DFT results

At the r²SCAN+rVV10 level, YAB (yttrium aluminum borate) shows a density of 3.76 g/cm³, an energy above competing phases of -16 meV/atom and a cohesive energy of 6.88 eV/atom. When it is measured, the density is 3.72 g/cm³ (huntite type, single crystal). According to DFT (r2SCAN), AcPb₃ in Pm-3m, no. 221 has a net magnetic moment of 0.0 μB/atom. At the r²SCAN+U level, CuSiBO₄ in I-4, no. 82 (temperature: 300) shows a lattice thermal conductivity along c at 300 K by the Boltzmann equation in r2SCAN+U of 8.22 W/(m K). According to r²SCAN+rVV10, Sn₂Te₃ in R-3m, no. 166 has a volume of 32 Å³/atom. At the DFT (r2SCAN) level, the (3-2-12) surface of CoRu₃Sb₉Te₃ in R3, no. 146 (spin polarisation off) (remark: may be polar) shows a surface energy of 0.9 J/m2. According to Boltzmann equation in PET-MAD, on a structure that the potential relaxed and DFT didn't, AlSi₂C₂N in P6₃mc, no. 186 (temperature: 300) has a share of the lattice thermal conductivity that is tunnelling between modes at 300 K by the Boltzmann equation in a learned potential of 0.08 %, a share of the heat-carrying phonons' scattering that is by four-phonon collisions at 300 K by the Boltzmann equation in a learned potential of 1.5 %, a free path beyond which half of the heat is carried at 300 K by the Boltzmann equation in a learned potential of 412.2 nm, a lattice thermal conductivity along a at 300 K by the Boltzmann equation in a learned potential of 300.20 W/(m K), a lattice thermal conductivity along b at 300 K by the Boltzmann equation in a learned potential of 300.20 W/(m K) and a lattice thermal conductivity along c at 300 K by the Boltzmann equation in a learned potential of 202.53 W/(m K). According to Boltzmann equation in PET-MAD, on a structure that the potential relaxed and DFT didn't, BaHfSe₃ in Pnma, no. 62 (temperature: 300) has a share of the lattice thermal conductivity that is tunnelling between modes at 300 K by the Boltzmann equation in a learned potential of 7.88 %, a share of the heat-carrying phonons' scattering that is by four-phonon collisions at 300 K by the Boltzmann equation in a learned potential of 5.5 %, a free path beyond which half of the heat is carried at 300 K by the Boltzmann equation in a learned potential of 20.0 nm, a lattice thermal conductivity along a at 300 K by the Boltzmann equation in a learned potential of 1.33 W/(m K), a lattice thermal conductivity along b at 300 K by the Boltzmann equation in a learned potential of 2.80 W/(m K) and a lattice thermal conductivity along c at 300 K by the Boltzmann equation in a learned potential of 1.19 W/(m K). At the DFT (r2SCAN) level, Bi₆MoO₁₂ in R-3, no. 148 shows a bulk modulus of 69 GPa. At the r²SCAN+U level, Na₆Cu₃Ti₂GeO₁₂ in P-1, no. 2 shows a bulk modulus of 115 GPa. At the r²SCAN+D4 level, the (21-37) surface of TaW₆ in R-3m, no. 166 shows a surface energy of 4.0 J/m2. According to Boltzmann transport at a constant relaxation time (r²SCAN's bands fitted to HSE06's, with spin-orbit coupling), InGaTe₂ in R3m, no. 160 (temperature: 600, bands: hse06, doping: 19) has a Seebeck coefficient with 10¹⁹ holes per cm³ at 600 K from the bands alone of 235 μV/K, a conductivity mass with 10¹⁹ holes per cm³ at 600 K of 0.25 mₑ, a complexity factor with 10¹⁹ holes per cm³ at 600 K of 1.3, a peak power factor with holes at 600 K for 10 fs of 7.6 μW/(cm K²), a peak power factor with holes at 600 K for 10 fs along the best axis of 15.1 μW/(cm K²) and a ratio of the best axis's peak power factor with holes at 600 K to the worst axis's at that doping of 4.0. At the DFT (r2SCAN) level, Fe2P-type dipalladium silicide shows a bulk modulus of 192 GPa. At the the bands' velocities (r²SCAN, with PBEsol's spin-orbit correction) level, Ta₃C₂N in P6₃/mmc, no. 194 (spin-orbit: if heavy) shows a plasma energy in r2SCAN, with any correction for spin-orbit coupling of 2.28 eV. According to r²SCAN+rVV10, the (11-20) surface of PbBiAsS in R3m, no. 160 has a surface energy of 0.7 J/m2. According to hybrid DFT (HSE06), SrLa2Se2S2 in I212121 has a formation energy of -2.3 eV/atom. At the r²SCAN+U level, RbCuO in I4/mmm, no. 139 shows a density of 4.20 g/cm³ and an energy above competing phases of -57 meV/atom. At the HSE06, on the structure from r²SCAN+U level, BaSrMn2O6 in Fm-3m shows an electronic permittivity of 7.94. At the DFT (r2SCAN) level, Li₄CoH₅ in I4/m, no. 87 shows a calculated least direct gap of 1.36 eV. According to r²SCAN+rVV10, YPdGeSi in Cmcm has a net magnetic moment of 0.0 μB/atom. According to DFT (r2SCAN), YAgO₂ in R-3m, no. 166 (temperature: 300) has a lattice thermal conductivity along c at 300 K by the Boltzmann equation in r2SCAN of 19.76 W/(m K) and a ratio of the lattice thermal conductivity to the linear expansion at 300 K in r2SCAN of 4.45 MW/m. According to DFT (r2SCAN), K₂NaNi₃H₉ in R-3m, no. 166 has a volume of 10 Å³/atom. At the DFT (r2SCAN) level, MoOsB₃ in P6₃mc, no. 186 shows a bulk modulus of 319 GPa. According to r²SCAN, from the optical spectrum, Ca2Tm5S8 in I4/mmm has a plasma energy of the free electrons of 4.28 eV. According to DFT (r2SCAN), CaY₃O₂N₂ in P4/mmm, no. 123 has a least plasma energy over polarisations of 4.23 eV, a ratio of the second-greatest to the greatest of the three principal plasma energies of 0.91, a share of sunlight that a flat surface absorbs of 49 %, a transmittance of daylight through a film 10 nm thick of 95 %, a plasmonic quality −ε1/ε2 at 633 nm of 0.50 and a reflectance at 633 nm of 35 %. According to DFT (r2SCAN), YOs₂Ge₂ in I4/mmm, no. 139 has a net magnetic moment of 0.0 μB/atom. According to DFT (r2SCAN), the (30-31) surface of yttrium monoarsenide (YAs) in P-6m2, no. 187 has a surface energy of 1.1 J/m2. At the DFT (r2SCAN) level, Ta₄CoSi in Cmmm, no. 65 shows a volume of 16 Å³/atom. According to r²SCAN+rVV10, the (302) surface of CdTeSe in P2₁3, no. 198 has a surface energy of 0.5 J/m2. At the DFT (r2SCAN) level, the (111) surface of Rb₂LiGaF₆ in Fm-3m, no. 225 shows an ionization energy of 7.1 eV. According to DFT (PBEsol), In2BiTe in P4/mmm has a density of 7.98 g/cm³, an energy above competing phases of 24 meV/atom and a states at Fermi level of 0.39 per eV per atom. According to ensemble Monte Carlo (on r²SCAN's valleys corrected by HSE06), MgZn₅Be₄S₁₀ in Cm, no. 8 (bands: hse06, direction: fastest, kelvin: 300, field: 100, length: 50) has an electron mobility along the field by Monte Carlo of 250 cm²/(V s). At the hybrid DFT (HSE06) level, LiCuAs₂ in Pna2₁, no. 33 shows a calculated least direct gap of 1.39 eV, a density of 5.16 g/cm³ and an energy above competing phases of -14 meV/atom.